Computed values

Formula, Space group, System, Functional, Remark, Result
monoclinic ZrO2, -, "substitutional Ga impurity at the Zr site paired with a substitutional N impurity at the O site, charge +3, spin 1/2, on the O site with 3 Zr at a mean 2.09 Å, about C1 symmetry, nucleus: Zr with 7 O at 2.07 to 2.31 Å, 3.26 Å from the atom with the most spin", DD-PBE0 on HSE06 geometries, the isotropic part is numerically unsure by about 3 MHz; the isotropic part lacks core polarization, isotropic ⁹¹Zr HFCC -17.4 MHz
aqueous half-reaction [Cu(NH3)(H2O)5]³⁺ + e⁻ ⇌ [Cu(NH3)(H2O)4]²⁺ + H2O, -, -, r2SCAN-D4/SMD//B3LYP-D4 with no outer waters and a literature proton hydration energy, the same calculation in ωB97M-V/SMD missed its lab check; the method's mean absolute error on like measurements is 0.26 V, standard potential E° vs. SHE 2.47 V
iron atom replacing zirconium in a free-standing 1T-ZrSe2 monolayer, -, -, r2SCAN+rVV10 + spin-orbit coupling, "a shallow level, mostly set by the cell's size; depends on the cell's size; such values missed their lab check", acceptor level (0/-1) above E_v 0.16 eV; acceptor level (0/-1) below E_c 0.53 eV; (0/-1) charge transition level relative to the vacuum level -5.67 eV
"SiO2(101) (α-cristobalite, 4.9 single silanols/nm²)", -, "reaction O-H* + SiH3Cl → O-SiH3* + HCl (first ligand exchange), lateral cell size 1.63 nm²", r2SCAN+rVV10, -, saddle-point distance R(H···Cl) of the bond formed in the reaction 2.49 Å; saddle-point distance R(Si···O) of the bond formed in the reaction 1.95 Å; TS bond length of the scissile O-H bond 0.98 Å; TS bond length of the scissile Si-Cl bond 2.29 Å
oxygen vacancy near the interface between amorphous Al2O3 and SnO(001), -, "distance to interface 2 = 2.6 Å, in a-Al2O3, Al coordination number 3", HSE06+D3(BJ), one site in one model, "M_tot (spin) for charge state 0 0.00 Bohr magnetons; shortest distance between Al atoms on opposite sides of the vacancy, charge state 0 2.57 Å"
a Si dangling bond (backed by three C) near the interface of nitrided SiO2 on the polar faces of 4H-SiC, -, "0.7 Å into the 4H-SiC from interface 1, the Si face, (0001), of 4H-SiC against nitrided SiO2, total charge 0, reaction: Si-H → H in one of that atom's back bonds", HISS, one path at one site in one model; the same calculation in HSE06 missed its lab check, activation barrier in the forward direction 3.60 eV; reverse energy barrier 0.20 eV; total-energy change from initial to final state 3.40 eV
VN, P-6m2, substitutional Mn impurity at the N site, r²SCAN, not checked against measurements, E_sol(Mn) vs. bulk Mn and N2 7.64 eV
Ca2Pt2Cd, Immm, "single-crystalline, (110) top surface, I ∥ [1-11], specularity parameter p = 0 at all surfaces", r2SCAN + a Boltzmann size-effect model, not checked against measurements; its bulk resistivity comes from a calculation that missed its lab check, square-wire resistivity at 295 K and 5 nm linewidth 52.2 uOhm cm; square-wire resistivity at 295 K and 10 nm linewidth 31.8 uOhm cm; square-wire resistivity at 295 K and 20 nm linewidth 21.6 uOhm cm
α-Al2O3, -, "Cu interstitial, M_tot = 1 μ_B at q = 0, M_tot = 0 μ_B at q = -1, metastable state at q = 0", r²SCAN, one charge is never the lowest (negative U); from an extrapolated curve; such values missed their lab check, "Franck–Condon energy E_FC in final charge state -1, from the ground-state geometry of initial charge state 0 1.76 eV"
clean Ge(001) 2×1, -, "reaction In (adatom) + Ge (top layer) → In (top layer) + Ge (adatom) (an adatom's exchange into the top layer), lateral cell area of 2.56 nm²", RPBE//r2SCAN+rVV10, not checked against measurements, reaction energy ΔE 0.54 eV
one Ca atom on free-standing monolayer 1H-WSe2 with a vacancy of one W and three of its Se neighbours (cut from the upper face), -, -, HSE06+rVV10 on r2SCAN+rVV10 geometries, the same calculation in r2SCAN+rVV10 missed its lab check, "−ΔE_ads at the most stable site, relative to the free atom 4.19 eV; saddle-point energy for permeation relative to the free atom -3.27 eV; relative energy of the deepest site (zero: adatom on pristine sheet) -3.44 eV; relative energy of the pass-through transition state (zero: adatom on pristine sheet) -2.52 eV"
"zirconium-doped, cation-deficient Zn0.67Mg0.33O, hexagonal BN-like polymorph with planarity enforced, 2.08% dopant and 2.08% compensating vacancies on cation sites", -, "unstressed, disorder represented by a single Zn30Mg16ZrO48 quasirandom cell", GGA-PBEsol, not checked against measurements, lattice parameter a 3.441 Å; c 4.407 Å
Nb, Im-3m, Fe replacing Nb at the peak of the γ-surface path for a 1/2[1-11] displacement on (110), r²SCAN, -, magnetic moment of the iron atom on the lattice site closest to the fault 2.34 Bohr magnetons; magnetic moment of the iron atom at a site remote from the fault plane 2.13 Bohr magnetons
amorphous In-Zn oxide (In:Zn = 1:2), -, "Zn atom (neighbours O at 1.91, 1.99 and 2.11 Å; H at 1.63 Å; nearest metal Zn at 2.67 Å; 1.63 Å from the defect) at an O vacancy holding one H (charge +1; as H on metal; the missing O was bonded to 1 In and 3 Zn; nearest metals Zn at 1.9 Å, Zn at 1.9 Å, In at 2.4 Å, Zn at 2.8 Å and In at 3.0 Å)", LAK on r2SCAN geometries, such values missed their lab check; a learned potential made the glass; includes a lasting rearrangement of the glass, ⁶⁷Zn quadrupole coupling constant (C_Q) 22.0 MHz; η (EFG) 0.60
TiC, Fm-3m, "I migration by the interstitial mechanism, at rest I takes a site of C and pushes that atom out, under 1 bar of I2, as if the solution stayed dilute and no compound formed", r2SCAN+rVV10 + harmonic transition-state theory on rescaled r2SCAN geometries and vibrations, "not checked against measurements; the small cell strains the interstitial, raising its energy; the small cell strains the saddle, raising its energy; a lower path may have been missed", log₁₀ of the permeability Φ (atoms m⁻¹ s⁻¹) at 100 °C -192.2; log₁₀ of the permeability Φ (atoms m⁻¹ s⁻¹) at 400 °C -98.4; log₁₀ of the permeability Φ (atoms m⁻¹ s⁻¹) at 800 °C -54.8
ZnInGaO4, R3m, "Be on Zn's site, ordered model, neutral, 1e20 defects/cm³", HSE06 (partly with r2SCAN force constants) + T-matrix and Boltzmann transport, "the same calculation in r2SCAN missed its lab check; the real, disordered material conducts heat much less well", average phonon-defect scattering rate at 0.5 THz due to force-constant changes only 0.014 ns⁻¹; average phonon-defect scattering rate at 1 THz due to force-constant changes only 0.18 ns⁻¹; average phonon-defect scattering rate at 1.5 THz due to force-constant changes only 1.2 ns⁻¹; average phonon-defect scattering rate at 2 THz due to force-constant changes only 1.7 ns⁻¹
hydroxylated m-HfO2(-111) (2.3 terminal OH and 2.3 μ-OH per nm²), -, "band of the Hf-O stretch of OH bonded to two Hf (one mode per cell) at the reacting site before the step O-MoF5* + H2O → O-MoF4(OH)* + HF (earlier: MoF6 binds at O-H and loses F as HF), A_cell = 1.3 nm²", r2SCAN+rVV10, "other bonds also changed, which the equation doesn't show", avg. bond length (stretching bonds) 2.080 Å; Cartesian force constant of the bonded pair projected onto the bond axis 9.4 eV/Å²
clean Cu(111) surface, -, "C atom (in a molecule with no bond to the surface; bonded to 2 H and 2 C) of intact adsorbed Si(nPr)Cl3, coverage 1.14 × 10¹⁴ cm⁻²", r2SCAN+rVV10, "at best metastable, as a reacted form is lower", carbon–hydrogen bond length 1.10 Å; lower end of the C–C bond-length range 1.52 Å; C-C bond length (max) 1.53 Å; vertical position with respect to the top non-H surface atom prior to adsorption 3.6 Å
"Ta-doped β-Ga2O3 (C2/m, 2.5% of Ga sites substituted, 9.5×10²⁰ cm⁻³)", -, "ordered neutral dopants, site CN = 6 (O neighbors), undoped-host lattice (r2SCAN), site sym. m, w/o SOC", LAK on r2SCAN geometries, the same calculation in HSE06 missed its lab check, calculated E_g(charged) − E_g(neutral) for the undoped host with as many extra electrons in jellium -0.005 eV; optical gap widening in a charged cell of the undoped host with as many extra electrons and a uniform positive background 1.024 eV; optical mass m_opt with the donors replaced by host atoms and jellium at the same free-electron count 0.427 m_e; intraband plasma frequency of the pure host at equal electron doping with a homogeneous neutralizing background 1.75 eV
Hf0.5Zr0.5O2 (polar orthorhombic Pca2₁) doped with Ho on 12.5% of the cation sublattice and charge-balanced by vacancies on 3.12% of O sites, -, "unstressed, disorder represented by a single Hf14Zr14Ho4O62 quasirandom cell", r2SCAN+rVV10, -, "cell volume per cation 34.20 Å³; average anion off-centering along the polar direction, relative to the fluorite sites 0.236 Å"
wurtzite AlN, P63mc, "Li on Al's site next to a vacancy of N, charge 0, spin 1/2, about Cs symmetry, nucleus: Al with 3 N at 1.84 to 1.85 Å, with the most spin, mean of 2 alike", DD-PBE0 on HSE06 geometries, -, aluminum-27 nuclear quadrupole coupling eQV_zz/h 21.4 MHz; spin-up minus spin-down electron count in the atom's Voronoi cell 0.237 electrons
reaction in which H2O2 keeps its own O–O bond while splitting the Zr–O bond of Zr(OH)3–OSi(OH)3 (a cluster model of zirconium silicate) in water, -, "3 additional explicit H₂O, etchant at 1 mol L⁻¹, path starting with binding of the new group at the metal center", r2SCAN-D4/SMD//B3LYP-D4, "this method missed its lab check; includes the metal's uptake of water; the metal may hold too few waters; forms with a further bridge, which can be much lower, were left out", complexation free energy at 25 °C (reactant complex minus separated reactants) -42.0 kJ/mol; ΔG‡ of TS3 (step with 2 H transfers) with respect to the separated reactants at 25 °C -47.4 kJ/mol
an O vacancy with added S near the interface of amorphous Al2O3 on amorphous InGaZnO4, -, 5.1 Å into the amorphous Al2O3 from interface 1, r²SCAN, one site in one model; a nearby site is lower; a lower state of another sort isn't counted; a lower structure may be missing; the passivant doesn't stay bonded at the defect; the defect moves or rebonds away from this site; an unsure charge correction; not checked against measurements, "E_b(S) at E_F = E_V of a-InGaZnO4 (vs. free S atom, E_b > 0 means bound) 4.11 eV"
CH3OH adsorbed on Si-terminated ZrSi2(021) (axes c < a < b), -, -, rev-vdW-DF2, -, change in zero-point energy upon adsorption 0.04 eV; net charge of the adsorbed species by Bader analysis -0.05 e; adsorption-induced work function shift Δφ for a surface area of 0.92 nm² per adsorbate -0.84 eV; maximum harmonic vibrational wavenumber of the adsorbate 3413 1/cm
clean InAs(110), -, "reaction As(CH3)3(g) → As(CH3)2* + CH3* (dissociative adsorption; As(CH3)2 goes to the As atom and CH3 to the In atom) at two bonded surface atoms (bare In and bare As), 1.57 nm² cell", transition-state theory on HSE06-D3(BJ)//r2SCAN+rVV10, r2SCAN+rVV10 missed its lab check on barriers; a lower path may exist, "common logarithm of the barrier-crossing frequency per free site, in s⁻¹, from the gas at 1 Torr and 400 °C -9.0; common logarithm of the barrier-crossing frequency per free site, in s⁻¹, from the gas at 1 Torr and 550 °C -6.9; common logarithm of the barrier-crossing frequency per free site, in s⁻¹, from the gas at 1 Torr and 700 °C -5.5; base-10 logarithm of the rate constant (s⁻¹) at 400 °C, with the adsorbed state as the initial state -6.3; base-10 logarithm of the rate constant (s⁻¹) at 550 °C, with the adsorbed state as the initial state -2.7; base-10 logarithm of the rate constant (s⁻¹) at 700 °C, with the adsorbed state as the initial state -0.2"
hexagonal La2O3, -, "substitutional Ge impurity at the La site paired with a substitutional Si impurity at the La site, charge 0, atom: O with 1 Si at 1.64 Å and 3 La at 2.53 to 3.26 Å, 1.6 Å from the defect", r²SCAN, -, ground-state Bader charge of O -1.56 e; shift in the QTAIM atomic charge of O from its value in the defect-free crystal -0.19 e
SiC, P63mc, "substitutional Cl on the C site at the Si core of the basal 90° Shockley partial dislocation, 4H polytype, Burgers vector 1/3⟨1-100⟩, line along ⟨11-20⟩, glide plane (0001), core structure: glide set, with the double-period reconstruction, one defect per 12.3 Å of line", HSE06 on r2SCAN geometries, the same calculation in r2SCAN missed its lab check in Si, "segregation energy to the dislocation with E_F at VBM + 0.6 eV, sign chosen so that positive means attraction 1.45 eV; segregation energy to the dislocation with E_F at VBM + 2.91 eV, sign chosen so that positive means attraction 1.92 eV"
gas-phase ligand exchange TaCp(CO)4 + Al(CH3)3 → Ta(CH3)(CO)4 + Al(CH3)2Cp, -, -, PW6B95-D3(BJ) on a saddle from the learned potential OrbMol-v2, not checked against measurements; DFT didn't confirm this saddle, electronic energy change from the separated reactants to the transition structure on the singlet potential energy surface 246.3 kJ/mol
SiO2/GaN system (polar GaN orientations), -, Ga atom (bonded to 3 N at 1.93 to 1.99 Å and 1 O at 1.96 Å; bonded to the added O; 0.8 Å into the GaN from the interface at the Ga face (0001) of GaN) at a Ga dangling bond (backed by three N) with added O (charge -1; 0.2 Å into the GaN from the interface at the Ga face (0001) of GaN) in a stack, r2SCAN ΔSCF on HSE06 geometries, atoms' shifts narrowly missed their lab check; one small model of the interface, Ga 2p binding energy shift with respect to the same atom without the defect 0.07 eV
amorphous Ga2O3, -, "O atom (neighbours Ga at 1.79 Å (which has 4 O), Ga at 1.87 Å (5 O), Ga at 1.99 Å (6 O)), undefected host, quenched structure no. 6, broadening width 1 eV, energies corrected to reproduce the experimental peak in ZnO", r2SCAN with a full core hole, such values missed their lab check; a learned potential made the glass, O K-edge onset energy (σ = 0.25 Mb) 532.83 eV; centre of gravity of the oxygen K-edge X-ray absorption spectrum over 528–548 eV 539.06 eV; O K-edge XANES peak energy (peak 1 of 2) 534.6 eV; O K-edge XAS peak position (peak 2 of 2) 540.0 eV
borophosphosilicate glass with three B and two P to 14 Si (modelled as Si28B6P4O75), -, "reaction B-O + HBr → B-Br + H-O of one molecule with one B-O bond, at one 1.35 Å bond picked for a low product, with the attacked B bonded to 3 O, and the leaving O to 1 B and 1 Si at an angle of 134° to the bond", transition-state theory on r2SCAN+rVV10, not checked against measurements; the glass is a bond-switching model; may be several orders of magnitude too high; the attacked bond doesn't fully break; no tunnelling or back reaction, log10 of the first-order rate constant in s⁻¹ at 25 °C for a molecule adjacent to the bond 1.2; common logarithm of the rate per bond in s⁻¹ at sorption equilibrium with 1 bar of gas at 25 °C -9.5
bare Si(100) slab with p(2×2) dimer buckling, -, "N atom (in C6H18N3Ti; bonded to 2 C and Ti, and to Si of the surface) of the adsorbed product of the step Ti(NMe2)4 → Ti(NMe2)3* + NMe2*, coverage 0.85 × 10¹⁴ cm⁻²", PBEsol ΔSCF on r2SCAN+rVV10 geometries, "its lab check passed, but had no case like this; the product may have lower forms", "N 1s core ionization energy (relative to the vacuum level of the surface with no adsorbate, calibrated using one experimental peak) 404.64 eV"